Calculated properties

SnWMoSe5S [Cm] | r²SCAN+D3(BJ) | SnWMoS6–SnWMoSe6 mixing energy (Cm endmembers as reference): -7.550 meV per atom
tetragonal NbV5W4 [No. 123], (110) surface, film thickness 8.6 Å | LDA | DOS near EF (about ±0.2 eV): 1.048 states/eV per atom